Task: estimate the rev-vdW-DF2 result for CH on the (0001) surface of ruthenium precovered with 7.9 fluorine atoms per nm² (slab area 1.02 × 10⁻¹⁴ cm² per cell) (remark: this method missed its lab check on clean surfaces).
Answer: formation energy relative to CH$_{4}$(g) and H$_{2}$(g) 0.55 eV and adsorption energy relative to that on the clean surface (positive = destabilized) 0.11 eV